{"formula": "Cr2Ag2O7", "sg": "P-1, triclinic", "xc": "DFT (r2SCAN)", "incompressibility [GPa]": 44}
{"formula": "Sn3La5Ca", "sg": "P6_3/mcm, hexagonal", "xc": "DFT (r2SCAN)", "incompressibility [GPa]": 46}
{"formula": "SrPd2Al3", "sg": "Cmcm", "xc": "DFT (r2SCAN)", "incompressibility [GPa]": 88}
{"formula": "C24H18CuN8O2", "sg": "P-1, triclinic", "xc": "r2SCAN+rVV10", "incompressibility [GPa]": 17}